Calculated properties

Al7BN8 (space group Cm), interstitial As, an ordered alloy; DD-RSH-CAM (remark: a lower state may be missing; the carriers may be the host's own; a charge may not be stable; this method missed its lab check); E(-2/-3) - E_VBM 5.37 eV; E_CBM - E(-2/-3) 0.54 eV
extra Zn atom in organosilicate glass (SiCOH) with one methyl group to three Si, average of the lowest-energy sites of the cells; HSE06 on r2SCAN geometries (remark: not checked against measurements; the glass is a bond-switching model); E(+2/0) - E_VBM 2.76 eV
free-standing single layer of InSe with one Se atom missing; dielectric-dependent range-separated hybrid r2SCAN (remark: such values missed their lab check); E(+2/+1) - E_VBM 0.48 eV; E_CBM - E(+2/+1) 2.69 eV; position of the +2/+1 defect transition level relative to E_vac -6.46 eV; E(+1/0) - E_VBM 0.81 eV; E_CBM - E(+1/0) 2.37 eV; position of the +1/0 defect transition level relative to E_vac -6.14 eV
4H-silicon carbide (space group P63mc), F-for-C substitution next to the C vacancy, minimum-energy configuration at every charge state; DFT (r2SCAN) (remark: not checked against measurements); E(0/-1) - E_VBM 1.86 eV; dε(0/-1)/dP, referenced to the VBM 0 meV/GPa; ∂(E_CBM − ε(0/-1))/∂P 2 meV/GPa
β-silicon nitride, Rh interstitial defect, total spin moment of 2 μB in the +1 charge state and 1 μB in the 0 charge state; DFT (r2SCAN) (remark: this method missed its lab check); E(+1/0) - E_VBM 2.51 eV; E_CBM - E(+1/0) 2.47 eV
excess In atom in non-crystalline Si2N2O, average of the lowest-energy sites of the cells; DD-PBE0 on r2SCAN geometries (remark: not checked against measurements; a learned potential made the glass; the guest binds to a flaw of the glass in some cells); E(+3/+2) - E_VBM 0.91 eV; E(+2/+1) - E_VBM 1.17 eV
Ni on Pt's site in free-standing monolayer 1T-PtSe2; r2SCAN+rVV10 (remark: such values missed their lab check); E(0/-1) - E_VBM 1.42 eV; E_CBM - E(0/-1) 0.15 eV; position of the 0/-1 defect transition level relative to E_vac -4.53 eV; E(-1/-2) - E_VBM 2.27 eV; E_CBM - E(-1/-2) -0.70 eV; position of the -1/-2 defect transition level relative to E_vac -3.68 eV
an adatom of Ti on free-standing monolayer 2H-WSe2; dielectric-dependent range-separated hybrid r2SCAN (remark: such values missed their lab check); E(+2/+1) - E_VBM 0.24 eV; E_CBM - E(+2/+1) 2.34 eV; position of the +2/+1 defect transition level relative to E_vac -5.53 eV
Cl_Se in free-standing puckered monolayer SnSe; r2SCAN+rVV10 + SOC (remark: the same atoms are lower as another defect; such values missed their lab check); E(-1/-2) - E_VBM 1.56 eV; E_CBM - E(-1/-2) -0.26 eV; position of the -1/-2 defect transition level relative to E_vac -3.08 eV; E(+1/-1) - E_VBM 1.01 eV; E_CBM - E(+1/-1) 0.29 eV; position of the +1/-1 defect transition level relative to E_vac -3.63 eV
wurtzite beryllium oxide, vanadium-for-Be substitution; DD-RSH-CAM (remark: less sure for a partly filled d or f shell; the host's gap may be too wide; this method missed its lab check); E(+3/+2) - E_VBM 1.19 eV; E_CBM - E(+3/+2) 10.49 eV; E(+2/+1) - E_VBM 2.63 eV; E_CBM - E(+2/+1) 9.04 eV; E(+1/0) - E_VBM 6.50 eV; E_CBM - E(+1/0) 5.18 eV
InAl7N8 (space group Cm), Mo on Al's site, an ordered alloy, on the 4b site with 4 N neighbours at a mean 1.90 Å; DD-RSH-CAM (remark: less sure for a partly filled d or f shell); E(+3/+2) - E_VBM 1.30 eV; E_CBM - E(+3/+2) 3.92 eV; E(+2/+1) - E_VBM 1.92 eV; E_CBM - E(+2/+1) 3.30 eV; E(+1/0) - E_VBM 3.83 eV; E_CBM - E(+1/0) 1.39 eV
tetragonal PbTiO3 (space group P4mm), Mo on Pb's site; DD-RSH-CAM (remark: less sure for a partly filled d or f shell); E(+4/+3) - E_VBM 0.95 eV; E_CBM - E(+4/+3) 2.93 eV; E(+3/+2) - E_VBM 1.78 eV; E_CBM - E(+3/+2) 2.10 eV